At the PBE level, ScAlBi2 [R-3m] shows a wavenumber of the lowest-lying optical phonon at the Brillouin zone centre (negative if imaginary) of 63.15 cm⁻¹.

At the PET-OMat-S (machine-learned potential) level, VZn3 [Pm-3m] shows a wavenumber of the lowest-lying optical phonon at the Brillouin zone centre (negative if imaginary) of 137.8 cm⁻¹.

According to SevenNet-0 (machine-learned potential), Cu2CdO4 [I41/a] has a wavenumber of the lowest-lying optical phonon at the Brillouin zone centre (negative if imaginary) of 96.20 cm⁻¹.

At the PET-OMat-S (machine-learned potential) level, InAl2Sb2As [P3m1] shows a wavenumber of the lowest-lying optical phonon at the Brillouin zone centre (negative if imaginary) of 42.14 cm⁻¹.

According to PBEsol, AlInN2 [Cm] has a wavenumber of the lowest-lying optical phonon at the Brillouin zone centre (negative if imaginary) of 92.69 cm⁻¹.

According to PET-MAD-S 1.6 (machine-learned potential), InLiO [P4/mmm] (+0.8% biaxial strain in the (110) plane) has a wavenumber of the lowest-lying optical phonon at the Brillouin zone centre (negative if imaginary) of 142.1 cm⁻¹.

According to PBEsol, SnSi3C4 [P-43m] (-0.5% biaxial strain in the (111) plane) has a wavenumber of the lowest-lying optical phonon at the Brillouin zone centre (negative if imaginary) of 217.4 cm⁻¹, an orientationally averaged electronic relative permittivity εr,∞ of 7.994 and a zero-frequency electronic refractive index (directional average) of 2.827.

According to PET-OMat-S (machine-learned potential), Au3Cu [Pm-3m] (+1% biaxial strain in the (001) plane) has a wavenumber of the lowest-lying optical phonon at the Brillouin zone centre (negative if imaginary) of 72.99 cm⁻¹.

At the SevenNet-0 (machine-learned potential) level, magnesium niobate (MgNb2O6) [P42/mnm] shows a wavenumber of the lowest-lying optical phonon at the Brillouin zone centre (negative if imaginary) of -119.0 cm⁻¹.

According to PBE, full-Heusler NbFe2Al (+1.5% biaxial strain in the (001) plane, other dimensions held) has a wavenumber of the lowest-lying optical phonon at the Brillouin zone centre (negative if imaginary) of 212.8 cm⁻¹.

At the r2SCAN level, HfZr2TiO8 [C222] shows a wavenumber of the lowest-lying optical phonon at the Brillouin zone centre (negative if imaginary) of 96.10 cm⁻¹.

According to PBE, PbFCl-type zirconium oxysulfide (-2% uniaxial strain along [110]) has a wavenumber of the lowest-lying optical phonon at the Brillouin zone centre (negative if imaginary) of 160.0 cm⁻¹.

According to PET-OMat-S (machine-learned potential), Ti2TaCu6Pt3 [Pmm2] has a wavenumber of the lowest-lying optical phonon at the Brillouin zone centre (negative if imaginary) of 46.80 cm⁻¹.

At the LDA level, NbRu2Al [Fm-3m] shows a wavenumber of the lowest-lying optical phonon at the Brillouin zone centre (negative if imaginary) of 203.8 cm⁻¹.

At the MACE-MPA-0 (machine-learned potential) level, an atomically thin sheet of CaHgCl4 shows a wavenumber of the lowest-lying optical phonon at the Brillouin zone centre (negative if imaginary) of -33.09 cm⁻¹.

At the PBEsol level, In4PAs2Sb [Pmm2] shows a wavenumber of the lowest-lying optical phonon at the Brillouin zone centre (negative if imaginary) of 38.24 cm⁻¹.